First-principles data

a FePt electrode on amorphous HfO₂ was studied in r²SCAN (remark: a learned potential made the glass), where its vacuum work function of the electrode cleaved from the insulator equals 4.90 eV and its work of separation W_sep without relaxation equals 1.99 J/m².

an In electrode on amorphous Al₂O₃ was studied in r²SCAN (remark: a learned potential made the glass), where its vacuum work function of the electrode cleaved from the insulator equals 3.88 eV and its work of separation W_sep without relaxation equals 0.400 J/m².

Within r²SCAN, a BiTa electrode on amorphous HfSiO₄ (remark: a learned potential made the glass) is found to have a vacuum work function of the electrode cleaved from the insulator of 4.05 eV and a work of separation W_sep without relaxation of 0.158 J/m².

Within r²SCAN, a PtY electrode on amorphous HfSiO₄ (remark: a learned potential made the glass) is found to have a vacuum work function of the electrode cleaved from the insulator of 2.91 eV and a work of separation W_sep without relaxation of 1.82 J/m².

a Pt₃Cu electrode on amorphous HfO₂ was studied in r²SCAN (remark: a learned potential made the glass), where its vacuum work function of the electrode cleaved from the insulator equals 4.98 eV and its work of separation W_sep without relaxation equals 1.70 J/m².

Within r²SCAN, an AgRu electrode on amorphous HfO₂ (remark: a learned potential made the glass) is found to have a vacuum work function of the electrode cleaved from the insulator of 4.08 eV and a work of separation W_sep without relaxation of 0.599 J/m².

Within r²SCAN, an Y₃Au electrode on amorphous Al₂O₃ (remark: a learned potential made the glass) is found to have a vacuum work function of the electrode cleaved from the insulator of 2.91 eV.

Within r²SCAN, a Rh₃Ta electrode on amorphous Al₂O₃ (remark: a learned potential made the glass) is found to have a vacuum work function of the electrode cleaved from the insulator of 4.43 eV and a work of separation W_sep without relaxation of 1.71 J/m².

Sr3Pt on amorphous HfO2 was studied in r²SCAN (remark: a learned potential made the glass), where its vacuum work function of the electrode cleaved from the insulator equals 2.60 eV.

Within r²SCAN, an Ir₃Al electrode on amorphous ZrO₂ (remark: a learned potential made the glass) is found to have a vacuum work function of the electrode cleaved from the insulator of 4.67 eV and a work of separation W_sep without relaxation of 2.50 J/m².

a CaLa electrode on amorphous HfSiO₄ was studied in r²SCAN (remark: a learned potential made the glass), where its vacuum work function of the electrode cleaved from the insulator equals 2.70 eV.

Within r²SCAN, an Os₃Ta electrode on amorphous Al₂O₃ (remark: a learned potential made the glass) is found to have a vacuum work function of the electrode cleaved from the insulator of 4.33 eV and a work of separation W_sep without relaxation of 2.58 J/m².

a HfV electrode on amorphous ZrO₂ was studied in r²SCAN (remark: a learned potential made the glass), where its vacuum work function of the electrode cleaved from the insulator equals 3.63 eV and its work of separation W_sep without relaxation equals 4.36 J/m².

HfPt on amorphous Al2O3 was studied in r²SCAN (remark: a learned potential made the glass), where its vacuum work function of the electrode cleaved from the insulator equals 3.69 eV and its work of separation W_sep without relaxation equals 3.29 J/m².

an IrSi₃ electrode on amorphous Al₂O₃ was studied in r²SCAN (remark: a learned potential made the glass), where its vacuum work function of the electrode cleaved from the insulator equals 4.72 eV and its work of separation W_sep without relaxation equals 1.57 J/m².

Within r²SCAN, a Re₃Hf electrode on amorphous HfO₂ (remark: a learned potential made the glass) is found to have a vacuum work function of the electrode cleaved from the insulator of 3.71 eV and a work of separation W_sep without relaxation of 3.96 J/m².

Within r²SCAN, an IrSn electrode on amorphous ZrO₂ (remark: a learned potential made the glass) is found to have a vacuum work function of the electrode cleaved from the insulator of 4.41 eV and a work of separation W_sep without relaxation of 0.418 J/m².

Within r²SCAN, a Sc₃Ir electrode on amorphous HfO₂ (remark: a learned potential made the glass) is found to have a vacuum work function of the electrode cleaved from the insulator of 3.10 eV and a work of separation W_sep without relaxation of 3.72 J/m².

Pt on amorphous HfO2 was studied in r²SCAN (remark: a learned potential made the glass), where its vacuum work function of the electrode cleaved from the insulator equals 5.38 eV and its work of separation W_sep without relaxation equals 1.49 J/m².

Within r²SCAN, Mg3Au on amorphous ZrO2 (remark: a learned potential made the glass) is found to have a vacuum work function of the electrode cleaved from the insulator of 3.56 eV.

a La electrode on amorphous ZrO₂ was studied in r²SCAN (remark: a learned potential made the glass), where its vacuum work function of the electrode cleaved from the insulator equals 2.82 eV.

CoPt on amorphous HfSiO4 was studied in r²SCAN (remark: a learned potential made the glass), where its vacuum work function of the electrode cleaved from the insulator equals 4.81 eV and its work of separation W_sep without relaxation equals 0.898 J/m².

Within r²SCAN, a BaTl electrode on amorphous HfO₂ (remark: a learned potential made the glass) is found to have a vacuum work function of the electrode cleaved from the insulator of 2.36 eV and a work of separation W_sep without relaxation of 2.19 J/m².

Within r²SCAN, CaHf on amorphous ZrO2 (remark: a learned potential made the glass) is found to have a vacuum work function of the electrode cleaved from the insulator of 2.97 eV and a work of separation W_sep without relaxation of 3.39 J/m².